PdPt3Te4 (Cm) (+2% biaxial strain in the (010) plane) was studied in LDA, where its density of states within about 0.2 eV of the Fermi level equals 0.521 states/eV per atom, its energy relative to the unstrained cell equals 4.939 meV/atom and its mean in-plane stress, positive in tension equals 1.702 GPa.
Li$_4$Na$_2$HgPb (P4/mmm, no. 123) (+1.6% biaxial (001) strain at constant perpendicular cell length) was studied in WC, where its density of states within about 0.2 eV of the Fermi level equals 0.425 states/eV per atom.
Within PBE+SOC, a 2D slab of ZrSnSe$_4$ (biaxially strained in plane by -0.8%) is found to have a density of states within about 0.2 eV of the Fermi level of 0.194 states/eV per atom.
Within r2SCAN, Fe4Pd (R-3m) is found to have a density of states within about 0.2 eV of the Fermi level of 0.629 states/eV per atom, a spin polarisation near the Fermi level of -60.32 % and a largest spin moment on one atom of 2.985 μB.
NbSnS$_2$Se$_2$ (P3m1, no. 156) ((0001) biaxial strain, ε = +0.8%) was studied in vdW-DF-cx, where its density of states within about 0.2 eV of the Fermi level equals 0.437 states/eV per atom.
Within vdW-DF2, SbNbTe$_4$ (P-6m2, no. 187) is found to have a density of states within about 0.2 eV of the Fermi level of 0.908 states/eV per atom.
NaLaRuTaO$_6$ (F-43m, no. 216) was studied in RPBE (remark: doubtful), where its density of states within about 0.2 eV of the Fermi level equals 0.315 states/eV per atom, its spin polarisation near the Fermi level equals -71.42 % and its largest spin moment on one atom equals 0.746 μB.
cubic SrMoO3 (Pm-3m) was studied in WC, where its density of states within about 0.2 eV of the Fermi level equals 0.352 states/eV per atom.
Within vdW-DF-C09, In$_4$GaN$_2$As$_3$ (R3m, no. 160) is found to have a density of states within about 0.2 eV of the Fermi level of 0.143 states/eV per atom.
TiHfCN (P4/mmm, no. 123) was studied in LDA (VWN), where its density of states within about 0.2 eV of the Fermi level equals 0.304 states/eV per atom and its mean Fermi velocity equals 6.508 10⁵ m/s.
Within PBE, SrAg4AsBi (R3m) is found to have a density of states within about 0.2 eV of the Fermi level of 0.179 states/eV per atom.
NbVC (P3m1, no. 156) ((11-20) biaxial strain, ε = +1.5%) was studied in r2SCAN, where its density of states within about 0.2 eV of the Fermi level equals 0.402 states/eV per atom.
WTaSTe$_3$ (P3m1, no. 156) (at 2 gigapascals) was studied in r2SCAN+rVV10, where its density of states within about 0.2 eV of the Fermi level equals 0.724 states/eV per atom.
PbSiGe$_2$ (P-4m2, no. 115) (shear strain of +3% between the [100] and [001] directions) was studied in PBEsol, where its density of states within about 0.2 eV of the Fermi level equals 0.094 states/eV per atom, its energy relative to the unstrained cell equals 2.584 meV/atom and its shear stress equals 1.089 GPa.
Within PBEsol, LaRu2Cd2B (P4/mmm) (+3% biaxial strain in the (001) plane) is found to have a density of states within about 0.2 eV of the Fermi level of 0.567 states/eV per atom, an energy relative to the unstrained cell of 22.95 meV/atom and a mean in-plane stress, positive in tension of 6.710 GPa.
IrNiSi$_4$ (R-3m, no. 166) (at 2 gigapascals) was studied in PBEsol, where its density of states within about 0.2 eV of the Fermi level equals 0.217 states/eV per atom.
Co2SiGe (Pmc21) (+1.6% uniaxial strain along [100]) was studied in PBEsol, where its density of states within about 0.2 eV of the Fermi level equals 0.711 states/eV per atom.
YN (Fm-3m) (on the lattice of LuN) was studied in PBEsol, where its density of states within about 0.2 eV of the Fermi level equals 0.033 states/eV per atom.
Within PBEsol, Ti$_2$CN (Pmmn, no. 59) (-0.8% axial strain in the [010] direction) is found to have a density of states within about 0.2 eV of the Fermi level of 0.279 states/eV per atom, an energy relative to the unstrained cell of 1.153 meV/atom and a uniaxial stress, positive in tension of -4.654 GPa.
Within PBEsol, WP$_2$ (tungsten diphosphide) (Cmc2$_1$, no. 36) is found to have a density of states within about 0.2 eV of the Fermi level of 0.183 states/eV per atom.
Within PBE, a 2D slab of TaSe$_2$ (tantalum(IV) selenide) (with the lattice vectors of TaS$_2$) is found to have a density of states within about 0.2 eV of the Fermi level of 0.639 states/eV per atom.
InAlSb2 (Cm) (-1% biaxial strain in the (100) plane) was studied in r2SCAN, where its density of states within about 0.2 eV of the Fermi level equals 0.398 states/eV per atom.
Within vdW-DF-cx, W2MoC2Si (Amm2) is found to have a density of states within about 0.2 eV of the Fermi level of 0.428 states/eV per atom.
Ru$_2$Ir$_2$Co (R3m, no. 160) was studied in r2SCAN, where its density of states within about 0.2 eV of the Fermi level equals 0.968 states/eV per atom, its spin polarisation near the Fermi level equals -13.79 % and its largest spin moment on one atom equals 1.905 μB.
Within PBEsol, HfSi$_3$C$_2$Ge$_2$ (Cm, no. 8) is found to have a density of states within about 0.2 eV of the Fermi level of 0.131 states/eV per atom.
Within PW91, BaHfAg2Sb4 (P4mm) is found to have a density of states within about 0.2 eV of the Fermi level of 0.377 states/eV per atom.
Within rSCAN, WTa$_3$N$_4$ (P2/m, no. 10) (with the lattice vectors of WMo$_3$N$_4$) is found to have a density of states within about 0.2 eV of the Fermi level of 0.326 states/eV per atom.
TaWN$_2$ (P3m1, no. 156) (+2% strain along [0001], no Poisson relaxation) was studied in LDA, where its density of states within about 0.2 eV of the Fermi level equals 0.782 states/eV per atom, its mean Fermi velocity equals 2.653 10⁵ m/s, its energy relative to the unstrained cell equals 9.165 meV/atom and its uniaxial stress, positive in tension equals 11.60 GPa.
Within r2SCAN, RuNi$_3$Cu$_2$Al$_4$ (P3m1, no. 156) is found to have a density of states within about 0.2 eV of the Fermi level of 0.467 states/eV per atom.
Within LDA, cubic tantalum monocarbide is found to have a density of states within about 0.2 eV of the Fermi level of 0.308 states/eV per atom and a mean Fermi velocity of 9.687 10⁵ m/s.
A 2D slab of VSnSe$_3$S (biaxially strained in plane by -0.8%) was studied in PBE, where its density of states within about 0.2 eV of the Fermi level equals 0.435 states/eV per atom, its spin polarisation near the Fermi level equals 59.23 % and its largest spin moment on one atom equals 1.187 μB.
Pt2TaSi (Pmc21) (+1.5% uniaxial strain along [001]) was studied in r2SCAN, where its density of states within about 0.2 eV of the Fermi level equals 0.455 states/eV per atom.